First-principles data

| Crystal | Symmetry | Case | Method | Remark | Result |
|---|---|---|---|---|---|
| ordered Ge0.25Si0.75O2 | C2/m, No. 12 | - | HSE06@PBE | - | calculated widest band gap in the vicinity of the Fermi level 5.417 eV; calculated gap between the highest occupied and lowest unoccupied levels 5.417 eV |
| α-silver(II) fluoride | Pbca, No. 61 | 2D sheet, 1 monolayer | r2SCAN+D3(BJ) | - | mean nearest-neighbor separation 2.085 angstrom; out-of-plane distance between the outermost atoms 1.827 angstrom; lattice parameter a 3.775 angstrom; b-axis lattice constant 5.935 angstrom |
| Ga1 In2 Sb3 | P3m1, No. 156 | neutral V_Sb center (next to 3 Ga and 1 In), periodic cell with 24 atoms | GGA-PBE | doubtful | DOS within ~0.4 eV of E_F 0.169 states/eV per atom |
| Au3 Bi1 | Pmmn, No. 59 | - | revPBE | - | DOS within ~0.2 eV of E_F 0.441 states/eV per atom |
| ordered ZnS0.5Se0.5 | P-4m2, No. 115 | - | HSE06@PBE | - | calculated widest band gap in the vicinity of the Fermi level 2.493 eV; calculated gap between the highest occupied and lowest unoccupied levels 2.493 eV |
| Ag1 Au7 | Fm-3m, No. 225 | - | GGA-PBE | - | DOS within ~0.4 eV of E_F 0.294 states/eV per atom |
| ordered Cd0.5Hg0.5Te | P3m1, No. 156 | (11-20) slab, 4.6 Å thick film | AM05 | - | IP 5.33 eV |
| As2 In3 P1 | Imm2, No. 44 | - | DFT-LDA | - | E_form -0.22 eV atom⁻¹ |